Simulation summary

Formula & Symmetry & System & Functional & c-axis resistivity scaling figure of merit (ρ$_{0λ}$) [10⁻¹⁶ Ω m²] \\
\hline
SnPtO$_2$ & R$\bar{3}$m & in the unit cell of PtCoO$_2$ & GGA-PBEsol & 15.71 \\